{"compound": "atomic Ti adsorbed on Al-terminated γ-TiAl(110) precovered with 15.3 Al per nm²", "system": "A = 1.37 nm²", "method": "rev-vdW-DF2", "shortest bond from adsorbate Ti to surface Al [Å]": 2.74}